AlTlLi$_{2}$Se$_{4}$ (I-4, tetragonal), ε$_{biax}$ = -3% in the (001) plane, all other strains zero / DD-PBE0 / calculated energy band gap: 2.6 eV
ZnRh$_{2}$Ru (I-4m2, tetragonal) / LDA / atomic volume: 13 Å^3/atom
ordered Cu$_{2}$Si$_{0.5}$Ge$_{0.5}$Te$_{3}$ (Cm, monoclinic) / PBEsol / longitudinal sound velocity v$_{l}$ (polycrystalline): 3.916 km s⁻¹ / transverse wave speed c$_{T}$ in a polycrystalline solid: 2.007 km s⁻¹ / Debye characteristic temperature from elastic data: 226.6 K
In3WTe2 (I4/mmm) / LDA (remark: doubtful: it includes the strain energy of another functional's geometry) / formation enthalpy: 0.5 eV atom⁻¹
KHI$_{2}$ (I4/mcm, tetragonal) / r2SCAN+D3(BJ) / formation enthalpy: -1.0 eV atom⁻¹
AlNaSiSe$_{4}$ (I-4, tetragonal) / PBEsol (remark: without LO-TO splitting) / highest phonon wavenumber at q = 0 (without LO–TO splitting): 415 cm-1
NaLi2YP2 (P-3m1) / PET-OMat-S+D3(BJ) (machine-learned potential) (remark: without LO-TO splitting) / highest phonon wavenumber at q = 0 (without LO–TO splitting): 458 cm-1
Hf$_{4}$C$_{3}$N (Pm-3m, cubic) / PBEsol / formation enthalpy: -1.3 eV atom⁻¹
Ba2SbBr (R-3m) / PBEsol / atomic volume: 40 Å^3/atom
SnCoCl$_{5}$F (P1, triclinic), pressure: 0.5 GPa / r2SCAN / maximum local spin moment: 2.607 μB
ordered Ta$_{0.25}$Nb$_{0.75}$NO (Cm, monoclinic) / PBEsol / G$_{VRH}$: 66.58 GPa / Hill Young's modulus E$_{H}$: 181.5 GPa / Γ-point frequency of the computational cell's topmost phonon branch: 918.5 cm-1 / TaNO–NbNO mixing energy (C2/m endmembers as reference): 4.359 meV atom⁻¹ / ν$_{VRH}$: 0.363 / longitudinal sound velocity v$_{l}$ (polycrystalline): 7.183 km s⁻¹
1T-NbTe$_{2}$ (P-3m1, trigonal) / SCAN / calculated energy band gap: 0.0 eV; vs measured: NbTe2 (C2/m): band gap = 0 eV (a metal, no gap)
TiS$_{2}$ (P6$_{3}$mc, hexagonal) / r2SCAN+D3(BJ)-ATM / calculated direct band gap: 0.600 eV
CuNi2AuN (P4/mmm) / r2SCAN / density of states within about 0.2 eV of the Fermi energy: 0.475 states/eV per atom / directionally averaged bare plasma frequency: 3.615 eV / basal-plane Drude plasma energy ħω_p: 4.067 eV / ħω_p,c: 2.473 eV / (ρλ)_avg over directions: 13.60 10⁻¹⁶ Ω m² / ρ$_{0λ}$ within the basal plane: 11.07 10⁻¹⁶ Ω m²
HfAg$_{2}$LiNaS$_{4}$ (P-42m, tetragonal), (001) in-plane biaxial strain of +2% / DSH / calculated energy band gap: 3.8 eV
InLi$_{5}$F$_{8}$ (I-4m2, tetragonal) / PBEsol / atomic volume: 10 Å^3/atom
AlTa$_{2}$ (I4/mmm, tetragonal) / PBEsol / density of states within about 0.2 eV of the Fermi energy: 0.963 states/eV per atom / average electron speed at the Fermi level: 3.075 10⁵ m/s
Mg$_{4}$PbSeTe$_{4}$ (I4/mmm, tetragonal), pressure: 6 GPa / r2SCAN / ΔV/V$_{0}$: -9.308 %
PdPtHf$_{4}$ (P4/mmm, tetragonal), -2.4% [001] uniaxial strain / r2SCAN / atomic volume: 19 Å^3/atom
LuK$_{3}$Br$_{6}$ (R3, rhombohedral) / r2SCAN / formation enthalpy: -2.2 eV atom⁻¹
PtRu (P4/mmm, tetragonal) / vdW-DF3-opt2 / calculated energy band gap: 0.0 eV
BaCdPt2Al (I-4m2) / HSE06 / bulk elastic modulus: 82 GPa
Hg$_{2}$Pb$_{5}$S$_{6}$Se (Imm2, orthorhombic) / GW (G₀W₀@r2SCAN) / calculated energy band gap: 0.9 eV
Sc$_{2}$GeS$_{4}$ (C2/m, monoclinic) / PBEsol / atomic volume: 21 Å^3/atom
ordered In$_{0.8}$Ga$_{0.2}$P$_{0.8}$Sb$_{0.2}$ (R3m, rhombohedral) / PBEsol / lowest optical phonon frequency at Γ (imaginary shown as negative): 27.48 cm-1
ordered Sr$_{1.5}$Ca$_{0.5}$Mg (P4/mmm, tetragonal) / r2SCAN / electrical resistivity at 300 K: 24 micro-ohm cm
V5Ge (Cmmm), at 5 GPa / r2SCAN (remark: without LO-TO splitting) / highest phonon wavenumber at q = 0 (without LO–TO splitting): 343 cm-1
SnLiY$_{2}$ (P4/mmm, tetragonal) / HSE06 / formation enthalpy: -0.5 eV atom⁻¹
SnMn$_{2}$Te$_{4}$ (Cmmm, orthorhombic) / LDA (remark: not the ground state) / lowest optical phonon frequency at Γ (imaginary shown as negative): 48.71 cm-1
LiCd2GaTe4 (I-42m), at 6 GPa / r2SCAN / length of lattice vector a: 6.182 Å / unit cell dimension c: 11.99 Å / density: 5.882 g/cm³ / average nearest-neighbour interatomic distance: 2.608 Å / distance from tellurium to the closest atom in its first coordination shell: 2.562 Å / longest Te bond length in the first coordination shell: 2.731 Å
Ga$_{2}$At$_{3}$ (I4$_{1}$/amd, tetragonal), (110) in-plane biaxial strain of -0.75% / PET-MAD-S 1.6 (machine-learned potential) (remark: without LO-TO splitting) / highest phonon wavenumber at q = 0 (without LO–TO splitting): 124 cm-1
InZnPtBa (R3m, rhombohedral) / PET-OMAD-S (machine-learned potential) / formation enthalpy: -0.5 eV atom⁻¹